First-principles data

## a free-standing (10-10) film of 6 cation layers cut from wurtzite (P63mc) GaN, 2×1 cell, with 2 NH3 taken up on each face per 33 Å² cell
r2SCAN+rVV10 results
remark: not checked against measurements
in-plane surface stress τ in the direction of the 6.37 Å cell vector (positive in tension): -0.27 N/m
in-plane surface stress normal to the 6.37 Å lattice vector (positive = tensile): -0.13 N/m
magnitude of the surface shear stress along the 6.37 Å cell edge: 0.00 N/m